Compound, Space group, Theory, Remark, Result
monoclinic MnZnCl2Br2, C2/m, rVV10, -, formation energy from the elements -1.13 eV per atom
orthorhombic WMo2VS8, Imm2, GFN1-xTB (tight binding), doubtful: it relaxed to a cell whose proportions differ from the given one's by over 8%, V/N 16.9 Å³/atom